Computed values

- ScCrO₂Cl₂ [Pmm2]: r²SCAN+U+rVV10 electrons per atom (filled shells, Cl 3p) 5.4, band centre from the valence band top (filled shells, Cl 3p) -2.51 eV
- YSc₂Ga₄ [Immm]: DFT-r2SCAN electrons per atom (filled shells, Y 4d) 2.0, band centre from the Fermi level (filled shells, Y 4d) -2.07 eV, electrons per atom (filled shells, Sc 3d) 1.7, band centre from the Fermi level (filled shells, Sc 3d) -1.40 eV, electrons per atom (filled shells, Ga 4s) 1.0, band centre from the Fermi level (filled shells, Ga 4s) -6.75 eV
- ZrPdZn₁₁ [C2/m]: DFT-r2SCAN electrons per atom (filled shells, Zr 4d) 3.8, band centre from the Fermi level (filled shells, Zr 4d) -1.75 eV, electrons per atom (filled shells, Pd 4d) 9.6, band centre from the Fermi level (filled shells, Pd 4d) -3.64 eV, electrons per atom (filled shells, Zn 3d) 10, band centre from the Fermi level (filled shells, Zn 3d) -7.70 eV
- K3Ce3HfSe8 [R-3m]: r²SCAN+rVV10 electrons per atom (filled shells, Se 4p) 4.8, band centre from the valence band top (filled shells, Se 4p) -2.81 eV
- Ta4Mn3Ru [Pmmm]: DFT-r2SCAN electrons per atom (filled shells, Ta 5d) 3.9, band centre from the Fermi level (filled shells, Ta 5d) -3.32 eV, electrons per atom (filled shells, Mn 3d) 6.0, band centre from the Fermi level (filled shells, Mn 3d) -2.27 eV, electrons per atom (filled shells, Ru 4d) 7.3, band centre from the Fermi level (filled shells, Ru 4d) -3.92 eV
- Ag₃GaAl₃ [P6₃/m]: DFT-r2SCAN electrons per atom (filled shells, Ag 4d) 9.7, band centre from the Fermi level (filled shells, Ag 4d) -5.80 eV, electrons per atom (filled shells, Ga 4s) 1.3, band centre from the Fermi level (filled shells, Ga 4s) -6.29 eV, electrons per atom (filled shells, Ga 4p) 2.5, band centre from the Fermi level (filled shells, Ga 4p) -3.84 eV
- LaPd₂As₂ [P4/nmm]: DFT-r2SCAN electrons per atom (filled shells, As 4s) 1.6, band centre from the Fermi level (filled shells, As 4s) -11.49 eV, electrons per atom (filled shells, As 4p) 3.6, band centre from the Fermi level (filled shells, As 4p) -3.82 eV
- LaCoAg [Pmma]: DFT-r2SCAN electrons per atom (filled shells, La 5d) 2.3, band centre from the Fermi level (filled shells, La 5d) -2.08 eV, electrons per atom (filled shells, La 4f) 0.2, band centre from the Fermi level (filled shells, La 4f) -1.64 eV, electrons per atom (filled shells, Co 3d) 7.8, band centre from the Fermi level (filled shells, Co 3d) -2.11 eV
- ZrPd₂Zn [Pmmn]: DFT-r2SCAN electrons per atom (filled shells, Zr 4d) 3.1, band centre from the Fermi level (filled shells, Zr 4d) -2.68 eV, electrons per atom (filled shells, Pd 4d) 9.3, band centre from the Fermi level (filled shells, Pd 4d) -3.65 eV, electrons per atom (filled shells, Zn 3d) 9.9, band centre from the Fermi level (filled shells, Zn 3d) -7.50 eV
- orthorhombic MoGe₂: DFT-r2SCAN electrons per atom (filled shells, Mo 4d) 5.5, band centre from the Fermi level (filled shells, Mo 4d) -2.46 eV, electrons per atom (filled shells, Ge 4s) 1.3, band centre from the Fermi level (filled shells, Ge 4s) -8.95 eV, electrons per atom (filled shells, Ge 4p) 2.6, band centre from the Fermi level (filled shells, Ge 4p) -3.92 eV
- SrBi₂Cu₂O₄Se₂ [I4/mmm]: r²SCAN+rVV10 electrons per atom (filled shells, Bi 6s) 1.6, band centre from the Fermi level (filled shells, Bi 6s) -8.35 eV, electrons per atom (filled shells, Bi 6p) 1.5, band centre from the Fermi level (filled shells, Bi 6p) -3.23 eV, electrons per atom (filled shells, Cu 3d) 9.6, band centre from the Fermi level (filled shells, Cu 3d) -2.56 eV
- KNa2YSi6O15 [Imma]: DFT-r2SCAN electrons per atom (filled shells, O 2p) 5.2, band centre from the valence band top (filled shells, O 2p) -2.41 eV
- TaRhAuZn [P4mm]: DFT-r2SCAN electrons per atom (filled shells, Zn 3d) 10, band centre from the Fermi level (filled shells, Zn 3d) -7.47 eV
- La₂Pd₂Pt₆Sb [Amm2]: DFT-r2SCAN electrons per atom (filled shells, La 5d) 1.9, band centre from the Fermi level (filled shells, La 5d) -3.15 eV, electrons per atom (filled shells, La 4f) 0.2, band centre from the Fermi level (filled shells, La 4f) -2.21 eV, electrons per atom (filled shells, Pd 4d) 9.3, band centre from the Fermi level (filled shells, Pd 4d) -3.09 eV
- C₆H₄AgNO₂ [P2₁/c]: r²SCAN+rVV10 electrons per atom (filled shells, Ag 4d) 9.9, band centre from the valence band top (filled shells, Ag 4d) -1.76 eV, electrons per atom (filled shells, C 2p) 2.7, band centre from the valence band top (filled shells, C 2p) -5.62 eV, electrons per atom (filled shells, O 2p) 4.7, band centre from the valence band top (filled shells, O 2p) -3.37 eV
- Ba₄La₂RuSbO₁₂ [C2/m]: DFT-r2SCAN electrons per atom (filled shells, Ba 5p) 5.9, band centre from the valence band top (filled shells, Ba 5p) -11.40 eV, electrons per atom (filled shells, La 5d) 1.4, band centre from the valence band top (filled shells, La 5d) -2.89 eV, electrons per atom (filled shells, La 4f) 0.3, band centre from the valence band top (filled shells, La 4f) -1.84 eV
- Pr₃Pd₆Sb₅ [Pmmn]: DFT-r2SCAN electrons per atom (filled shells, Pr 5d) 2.2, band centre from the Fermi level (filled shells, Pr 5d) -2.44 eV, electrons per atom (filled shells, Pd 4d) 9.4, band centre from the Fermi level (filled shells, Pd 4d) -3.19 eV, electrons per atom (filled shells, Sb 5s) 1.5, band centre from the Fermi level (filled shells, Sb 5s) -9.95 eV
- Ca₄AgIn [P2₁/m]: DFT-r2SCAN electrons per atom (filled shells, Ag 4d) 9.9, band centre from the Fermi level (filled shells, Ag 4d) -5.06 eV, electrons per atom (filled shells, In 5s) 1.7, band centre from the Fermi level (filled shells, In 5s) -5.11 eV, electrons per atom (filled shells, In 5p) 3.7, band centre from the Fermi level (filled shells, In 5p) -1.07 eV
- CsCuTiSe₃ [P2₁/m]: r²SCAN+rVV10 electrons per atom (filled shells, Se 4p) 4.8, band centre from the valence band top (filled shells, Se 4p) -3.18 eV
- TlCoCl₃ [P6₃/mmc]: r²SCAN+U electrons per atom (filled shells, Tl 6s) 2.0, band centre from the valence band top (filled shells, Tl 6s) -3.12 eV, electrons per atom (filled shells, Tl 6p) 0.6, electrons per atom (filled shells, Co 3d) 7.2, band centre from the valence band top (filled shells, Co 3d) -2.99 eV, electrons per atom (filled shells, Cl 3p) 5.5
- La₂Ni₄Ge₃P [P4mm]: DFT-r2SCAN electrons per atom (filled shells, La 5d) 2.3, band centre from the Fermi level (filled shells, La 5d) -2.84 eV, electrons per atom (filled shells, La 4f) 0.2, band centre from the Fermi level (filled shells, La 4f) -2.10 eV, electrons per atom (filled shells, Ni 3d) 8.9, band centre from the Fermi level (filled shells, Ni 3d) -1.98 eV
- Ca₂HfIr₄Ge₃ [P-4m2]: DFT-r2SCAN electrons per atom (filled shells, Hf 5d) 3.0, band centre from the Fermi level (filled shells, Hf 5d) -3.17 eV, electrons per atom (filled shells, Ir 5d) 8.2, band centre from the Fermi level (filled shells, Ir 5d) -3.05 eV, electrons per atom (filled shells, Ge 4s) 1.4, band centre from the Fermi level (filled shells, Ge 4s) -9.66 eV
- Zr3SnS [Pnma]: DFT-r2SCAN electrons per atom (filled shells, Zr 4d) 3.2, band centre from the Fermi level (filled shells, Zr 4d) -2.30 eV, electrons per atom (filled shells, Sn 5s) 1.3, band centre from the Fermi level (filled shells, Sn 5s) -8.12 eV, electrons per atom (filled shells, Sn 5p) 3.0, band centre from the Fermi level (filled shells, Sn 5p) -2.89 eV
- YSc(BO₃)₂ [R-3]: DFT-r2SCAN electrons per atom (filled shells, O 2p) 4.9, band centre from the valence band top (filled shells, O 2p) -2.52 eV
- C₁₉H₁₀BrCl₃O [P-1]: r²SCAN+rVV10 electrons per atom (filled shells, C 2p) 2.7, band centre from the valence band top (filled shells, C 2p) -5.09 eV, electrons per atom (filled shells, H 1s) 0.7, band centre from the valence band top (filled shells, H 1s) -6.12 eV, electrons per atom (filled shells, O 2p) 4.6, band centre from the valence band top (filled shells, O 2p) -3.62 eV
- ErNiAl₂ [Cmcm]: DFT-r2SCAN electrons per atom (filled shells, Er 5d) 2.2, band centre from the Fermi level (filled shells, Er 5d) -2.31 eV, electrons per atom (filled shells, Ni 3d) 8.9, band centre from the Fermi level (filled shells, Ni 3d) -2.20 eV, electrons per atom (filled shells, Al 3p) 2.3, band centre from the Fermi level (filled shells, Al 3p) -2.92 eV
- C₁₅H₉F₃O₂ [P2₁]: r²SCAN+rVV10 electrons per atom (filled shells, C 2p) 2.7, band centre from the valence band top (filled shells, C 2p) -4.57 eV, electrons per atom (filled shells, H 1s) 0.7, band centre from the valence band top (filled shells, H 1s) -5.35 eV, electrons per atom (filled shells, O 2p) 4.6, band centre from the valence band top (filled shells, O 2p) -2.99 eV
- La₂MgRh₃As₄ [P-4m2]: DFT-r2SCAN electrons per atom (filled shells, La 5d) 2.2, band centre from the Fermi level (filled shells, La 5d) -2.77 eV, electrons per atom (filled shells, La 4f) 0.2, band centre from the Fermi level (filled shells, La 4f) -1.79 eV, electrons per atom (filled shells, Rh 4d) 8.4, band centre from the Fermi level (filled shells, Rh 4d) -2.66 eV
- PbUHfS₆ [P-31c]: r²SCAN+rVV10 electrons per atom (filled shells, Pb 6s) 1.9, band centre from the valence band top (filled shells, Pb 6s) -7.20 eV, electrons per atom (filled shells, Pb 6p) 1.4, electrons per atom (filled shells, U 6d) 2.9, electrons per atom (filled shells, U 5f) 2.7, band centre from the valence band top (filled shells, U 5f) -1.79 eV
- cubic Laves phase TbMn₂: DFT-r2SCAN electrons per atom (filled shells, Tb 5d) 2.5, band centre from the Fermi level (filled shells, Tb 5d) -1.68 eV, electrons per atom (filled shells, Mn 3d) 5.5, band centre from the Fermi level (filled shells, Mn 3d) -3.33 eV
- Ag₆Ga₂Al₃ [R-3m]: DFT-r2SCAN electrons per atom (filled shells, Al 3p) 2.4, band centre from the Fermi level (filled shells, Al 3p) -4.05 eV
- TlSr2IO6 [R3]: DFT-r2SCAN electrons per atom (filled shells, O 2p) 5.1, band centre from the valence band top (filled shells, O 2p) -2.28 eV